Computed values

compound, symmetry, system, functional, remark, result
Pb4CdS3Se2, I4mm, -, r²SCAN, -, calculated smallest valence-to-conduction band gap at the same k-point 0.882 eV
NiAu, R-3m, keeping the PtAu lattice, PBEsol+SOC, -, magnetization M 0.26 μ_B/atom
Co5Pd4Ni, P3m1, -, GGA-PBEsol, doubtful, electronic density of states near the Fermi level (within about 0.2 eV) 0.994 states/eV per atom; spin polarization ratio near the Fermi energy -67.29 %
Hf3Co3Cu4, P3m1, -, PET-OMat-S (machine-learned potential), -, softest optical mode frequency at q = 0 (negative if unstable) 20.06 cm-1
Ba2Bi2O7, C2/m, -, r²SCAN, -, average volume per atom 21.7 Å3/atom
Ba2MnIn2O6, R-3m, -, HSE06, -, maximum spin magnetic moment on a single atom 3.075 Bohr magnetons
SrInN, P4/nmm, -, r2SCAN+rVV10, -, ρ_calc 5.806 g/cm3; ⟨d_NN⟩ 2.229 Å; cell length a 3.866 Å; cell parameter along the c axis 8.283 Å; average Sr-site bond length (5 nearest neighbors) 2.701 Å
ZnInPS, R3m, -, N12, -, formation enthalpy -0.41 eV per atom
C12H8AgN5O3, C2, under an applied pressure of 1.5 GPa, vdW-DF, -, calculated smallest valence-to-conduction band gap at the same k-point 1.626 eV
YbMn2Ga2, I4/mmm, -, GGA-PBEsol, not the ground state, softest optical mode frequency at q = 0 (negative if unstable) 88.69 cm-1
hexagonal W2N3, -, [0001] axis strained uniaxially by +2.4%, rVV10, -, calculated E_gap 0.00 eV
Ge3Si2C, P3m1, -, GFN1-xTB (tight binding), -, average volume per atom 19.8 Å3/atom